Calculated properties

Task: estimate the PBE result for Ce1 O3 Sr1 (P3m1, trigonal) ((0001) in-plane biaxial strain of +2.4%).
Answer: ΔE vs. the undeformed cell 11.32 meV per atom and half-trace of the in-plane stress tensor (compression negative) 4.801 GPa

Task: estimate the LDA result for O6 Pb2 Sn1 Zr1 (I4mm, tetragonal) ((001) in-plane biaxial strain of +1%).
Answer: ΔE vs. the undeformed cell 2.415 meV per atom and half-trace of the in-plane stress tensor (compression negative) 2.792 GPa